Computed values

B2 YZn in Pm-3m, -1% biaxial strain in the (111) plane by r²SCAN (remark: without LO-TO splitting) → top zone-centre optical mode 155 cm-1
Nb3VO8 in C2/m, no. 12 by SevenNet-l3i5 (machine-learned potential) (remark: without LO-TO splitting) → top zone-centre optical mode 638 cm-1
1T-PtTe2 by PBEsol (remark: without LO-TO splitting) → top zone-centre optical mode 175 cm-1
ordered NbGe0.5Sn0.5 in P-6m2, no. 187 by PET-MAD-S 1.6 (machine-learned potential) (remark: without LO-TO splitting) → top zone-centre optical mode 238 cm-1
HgCdSTe in R3m, no. 160 by PET-OMat-S (machine-learned potential) (remark: without LO-TO splitting) → top zone-centre optical mode 255 cm-1
ordered CsCl0.5I0.5 in R-3m, no. 166 by LDA (remark: without LO-TO splitting) → top zone-centre optical mode 115 cm-1
WSe2, sheet by PET-MAD-S 1.6+D3(BJ) (machine-learned potential) (remark: without LO-TO splitting) → top zone-centre optical mode 305 cm-1
Pb2HfTiO6 in P4/mmm, no. 123 by SevenNet-0 (machine-learned potential) (remark: without LO-TO splitting) → top zone-centre optical mode 715 cm-1
TiMo2SnS8 in C2/m by PBEsol (remark: without LO-TO splitting) → top zone-centre optical mode 384 cm-1
LuSc2N3 in Immm, no. 71 by r²SCAN (remark: without LO-TO splitting) → top zone-centre optical mode 567 cm-1
TlNaTiF6 in F-43m, no. 216, at the lattice parameters of KNaTiF6 by PBE (remark: without LO-TO splitting) → top zone-centre optical mode 587 cm-1
D022 TiAl3 in I4/mmm, at 1.5 GPa by PBEsol (remark: without LO-TO splitting) → top zone-centre optical mode 357 cm-1